Calculations on ε-Ti2N (P42/mnm) with DFT (r2SCAN) yield a N(E) within ~0.2 eV of E_F of 0.454 states/eV per atom, a Drude plasma energy ħω_p averaged over directions of 3.967 eV, a ħω_p,ab of 3.179 eV, an ω_p ∥ c of 5.196 eV, a direction-averaged ρλ of 12.74 10⁻¹⁶ Ω m² and a (ρλ)_ab of 20.08 10⁻¹⁶ Ω m².
With revPBE, we obtain for AuIn2 (Fm-3m) an E_f of -0.20 eV per atom. When it is measured, the formation enthalpy is -18 kcal/mol (298.15 K).
With PET-MAD-S 1.6 (machine-learned potential), we obtain for Cu2IrNb (#123) a wavenumber of the lowest-lying optical phonon at the Brillouin zone centre (negative if imaginary) of 96.42 1/cm.
With DFT (LDA), we obtain for half-Heusler RhSbTi an E_f of -0.86 eV per atom.